Simulation summary

formula & symmetry & system & theory & result \\
\hline
ZrCo3Si2 & P6/mmm & Sn substituting for Si, 1 in 12 & PBEsol & energy of substitution 2.73 eV \\
Zr₃Ga₃Al & C2/m & (1 0 0) slab, film thickness 9.7 Å & r2SCAN & DOS within ~0.2 eV of EF 0.424 states/eV per atom \\
SrLaTi2O6 & Pmn21 & N substituting for O (site 3 of 4), 1 in 24 & HSE06 & DOS within ~0.4 eV of EF 0.216 states/eV per atom \\
Ga2V2O7 & C2/m & (010) surface, 4.3 Å film & LDA & WF 4.62 eV \\